crystal	symmetry	case	functional	remark	computed E_gap [eV]
Zn2IrCa	#63	-	LDA	-	0.00
NbRhO4	-	slab model of the (001) surface, around 13 Å in thickness, indices relative to the ordered structure's axes, outermost O exchanged for Se	HSE06	-	0.92
VMo4	R-3m	(0001) surface, 13.4 Å film	HSE06	-	0.00
ZrCaP2	#160	(11-20) surface, thickness t = 5.7 Å	r2SCAN	-	0.19
Ba2SeH2	I4/mmm	-	HSE06	-	2.98
Zr3Se	-	slab model of the (110) surface, t ≈ 8 Å, outermost Zr atoms replaced with Ti	PBEsol	-	0.00
GdTe2	P4/nmm	(100) surface, 4.4 Å film	HISS	doubtful	0.92
Sc4C2SbTe	P-6m2	(11-20) surface, 5.2 Å film	HSE06	-	0.00